First-principles data

- oxygen vacancy near the a-Al2O3/a-SiO2 interface, layer: amorphous Al2O3, distance from interface 1: 1.2 Å, bonded atoms: 3 Al: HISS (remark: one site in one model; a metastable level in HSE06; the same calculation in HSE06 missed its lab check) trap energy E_T − E_V for the +1/0 transition, with respect to the a-Al2O3 valence band 4.18 eV